When gadolinium vanadium oxide (Gd5V2O12) (C2, monoclinic) is calculated with PBEsol+DMFT, the largest lasting moment of a d shell in the paramagnet is 0.845 μB and the largest instantaneous moment of a d shell is 1.577 μB.